Simulation summary

According to r2SCAN, H bound to the Ru vacancy in ruthenium monosilicide in Pm-3m, no. 221 (H adjacent to 1 Ru and 4 Si) (remark: not checked against measurements) has a binding energy of interstitial hydrogen to the vacancy excluding ZPE (positive for attraction) of 1.00 eV and an interstitial H–vacancy binding energy including zero-point energy (positive = attractive) of 1.03 eV.